compound & case & functional & remark & Zn 2p3/2 binding energy shift relative to the substrate peak [eV] \\
\hline
bare non-crystalline InGaZnO4 & surface Zn atom (bonded to 3 O, and to Cl of the adsorbate; 1.7 Å below the adsorbate-free surface's top heavy atom) beside intact adsorbed Si2Cl6, areal coverage of 0.86 per square nanometer & PBEsol ΔSCF on r2SCAN+rVV10 geometries & its lab check passed, but had no case like this; one small patch, and a learned potential made the glass; at best metastable, as a reacted form is lower & 0.45 \\
hydroxylated wurtzite ZnO(0001) (5.6 bridging OH/nm²) & surface Zn atom (bonded to 3 O, and to S of the adsorbate; 1.3 Å below the adsorbate-free surface's top heavy atom; one of 2 alike) beside the adsorbed product of the step OH* + EtSH → SEt* + H2O, areal coverage of 0.92 per square nanometer & HSE06 ΔSCF on r2SCAN+rVV10 geometries & its lab check passed, but had no case like this; the slab has an unscreened polarization field; the slab's own field lowers the top's lines by roughly 0.2 eV against the substrate's; the product may have lower forms & 0.41 \\